Task: estimate the rVV10 result for monoclinic Sn<sub>2</sub>GeCl<sub>8</sub> [#14].
Answer: formation energy -1.1 eV per atom

Task: estimate the HSE06 hybrid DFT result for a (100) slab of CeCu2Si2 (cerium copper silicide) (about 8 Å thick, with yttrium in place of the outermost cerium).
Answer: density of states within about 0.2 eV of the Fermi level 0.454 states/eV per atom

Task: estimate the rVV10 result for MgCu2SnTe4 [P-42m] (remark: doubtful: the average over energy may be far from the value at the Fermi level itself, and can even change the other way).
Answer: density of states within about 0.4 eV of the Fermi level 0.296 states/eV per atom

Task: estimate the v2-sregTM result for the (11-20) facet of rhombohedral Sn<sub>2</sub>AsTe [#166] (6.3-Å-thick slab).
Answer: theoretical band gap 0.0 eV